Q: What does DD-r2SCAN give for the Pt(Al) defect in α-alumina [#167] (overall spin moment 0 μB when the defect charge is +1, 1 μB when it is 0) (remark: such values missed their lab check)?
A: The Eem for electron capture at q = +1 (vertical, if radiative) is 3.43 eV, the vertical optical ionization energy, electron to the conduction band, initial charge state 0 is 6.94 eV, the vertical optical emission energy, defect to valence band, charge 0 before capture is 3.21 eV and the vertical hole photoionization energy of the defect in charge state +1 is 6.72 eV.

Q: What does HISS give for the F(O)-C(O) associate in alpha-quartz silica (overall spin moment 1 μB when the defect charge is 0, 0 μB when it is -1) (remark: such values missed their lab check)?
A: The Eem for electron capture at q = 0 (vertical, if radiative) is 2.46 eV, the vertical optical ionization energy, electron to the conduction band, initial charge state -1 is 4.94 eV, the vertical optical emission energy, defect to valence band, charge -1 before capture is 4.03 eV and the vertical hole photoionization energy of the defect in charge state 0 is 6.51 eV.

Q: What does HISS give for Ti on Hf's site next to a vacancy of O in monoclinic HfO2 [P21/c] (on the O site with 4 Hf neighbours at a mean 2.20 Å, net spin 1 μB at charge -1 and 2 μB at charge -2) (remark: the host also self-traps holes; such values missed their lab check)?
A: The vertical optical emission energy, defect to valence band, charge -2 before capture is 4.88 eV.

Q: What does HISS give for Fe on Sn's site in rutile SnO2 [P42/mnm] (net spin 4 μB at charge 0 and 5 μB at charge -1) (remark: such values missed their lab check)?
A: The Eem for electron capture at q = 0 (vertical, if radiative) is 1.85 eV, the vertical optical ionization energy, electron to the conduction band, initial charge state -1 is 3.87 eV, the vertical optical emission energy, defect to valence band, charge -1 before capture is 0.18 eV and the vertical hole photoionization energy of the defect in charge state 0 is 2.20 eV.

Q: What does HSE06 give for the Re(Ga) defect in β-gallium oxide (on Ga bonded to 6 O at 2.00 Å on average, magnetization 2 μB per cell at charge +2 and 3 μB per cell at charge +1) (remark: the host also self-traps holes; such energies were too low in their lab check)?
A: The vertical optical emission energy, defect to valence band, charge +1 before capture is 0.82 eV and the vertical hole photoionization energy of the defect in charge state +2 is 2.80 eV.